Calculated properties

r²SCAN gives Mn2RuAl2Ge(001) surface (#123) a surface energy of 1.12 J/m^2. r²SCAN gives Ti11SnN11 (#123) an E_f of -1.80 eV/atom. r²SCAN+rVV10 predicts that Fr4Sr3CaBi4 (#129) has an E_f of -0.88 eV/atom. r²SCAN predicts that Ti7Mn8Al (#221) has a rigidity modulus of 65 GPa and an E of 153 GPa. r²SCAN predicts that Mn2Ru2RhSn (#164) has a mass density of 10.11 g cm⁻³, a formation energy ΔE_cp relative to the most competing phases of 40 meV/atom, an atomisation energy per atom of 4.90 eV/atom and a total density of states (TDOS) at E_F of 0.69 per eV per atom. r²SCAN predicts that YScMnNiIr (I4/mmm) has a net magnetic moment μ of 0.00 μB per atom. r²SCAN gives V3Fe3Sn4 (#123) an E_f of 0.17 eV/atom. r²SCAN gives BaIr2O5 (#12) a mass density of 8.89 g cm⁻³, a formation energy ΔE_cp relative to the most competing phases of -4 meV/atom, an atomisation energy per atom of 5.31 eV/atom and a total density of states (TDOS) at E_F of 0.22 per eV per atom.